First-principles data

Crystal; System; Method; Remark; log10 of the rate constant for non-dissociative desorption in s⁻¹ at 150 °C
a-SiO₂ (4.1 OH/nm²); "bis(ethylcyclopentadienyl)ruthenium adsorbed on a full inhibitor layer of pivalic acid (bound by tBuCOOH + OH* → C5H9O2* + H2O; 2.8 per nm²), surface cell area 1.45 nm²"; transition-state theory on HSE06-D3(BJ)//r2SCAN+rVV10; "not checked against measurements; one patch of a glass that a learned potential made; the slab has a lower form; with estimated vibrations"; 11.8